DFT results

Task: estimate the PW91 result for Fe2P-type Pt2Ge (10-10) in P-62m (slab thickness = 17.8 Å) (remark: doubtful: it includes the strain energy of another functional's geometry).
Answer: surface formation energy 1.2 J/m²

Q: What does GGA-PBE give for PdCuSi4 in R-3m?
A: The ΔE_f is 0.0 eV per atom.

Task: estimate the PBE+D3(BJ) result for Bi3SbTe6 in Cm.
Answer: length of lattice vector a 20.24 angstrom, lattice constant b 4.348 angstrom, cell length c 7.540 angstrom, ρ_calc 7.637 g/cm^3, average nearest-neighbor distance 3.064 angstrom and interaxial angle β in the conventional cell 97.09 °

Q: What does revPBE give for a neutral In monovacancy (V(In)) in In2AsP in P-4m2 (32-site supercell, all Δμ = 0 relative to the elemental phases) (remark: doubtful: it includes the strain energy of another functional's geometry)?
A: The defect formation energy is 2.9 eV.